DFT results

Crystal & Space group & Method & Result \\
\hline
Hf$_{3}$ZrAs$_{4}$ & P3m1 & r²SCAN & EFG V$_{zz}$ (Zr) -3.01 ×10²¹ V/m²; EFG asymmetry (Zr) 0.00; Zr quadrupolar coupling magnitude 12.8 MHz; highest Zr NQR frequency 3.84 MHz \\
C14H12N2O5S & P21 & r2SCAN+rVV10 & EFG V$_{zz}$ (S) 5.92 ×10²¹ V/m²; EFG asymmetry (S) 0.27; S quadrupolar coupling magnitude 9.94 MHz; highest S NQR frequency 5.03 MHz \\